crystal & system & functional & remark & stable charge with the Fermi level at the VBM of monolayer MoS2 [e] & stable charge with the Fermi level at the CBM of monolayer MoS2 [e] \\
\hline
O_i near the a-HfO$_2$/1L-MoS$_2$ interface & a-HfO$_2$ side, 3.7 Å from interface 2, nearest neighbors 1 Hf and 1 O (q = +1), 3 Hf (q = -2) & TASK & one site in one model; shallow levels aren't counted; the defect moves or rebonds away from this site; its depth differs with its charge & 0.00 & -2 \\